Boltzmann equation in r²SCAN+U gives K4Cu6O5 (P-62c, No. 190) (temperature: 300) an average lattice thermal conductivity at 300 K from the Boltzmann transport equation with r2SCAN+U of 0.53 W/mK, a minimum over directions of the lattice thermal conductivity κl at 300 K from Boltzmann transport using r2SCAN with a Hubbard U correction of 0.42 W/mK, a ratio of maximum to minimum directional lattice thermal conductivity at 300 K from the Boltzmann transport equation with r2SCAN+U of 1.79, a mean phonon Γ/ω (r2SCAN+U, 300 K) of 7.2 % and a r2SCAN+U coherence fraction κC/(κP + κC) at 300 K of 48 %.
r²SCAN+rVV10 predicts that Zn2InPSe2 (P3m1, No. 156) has an average volume per atom of 23.6 Å³ per atom.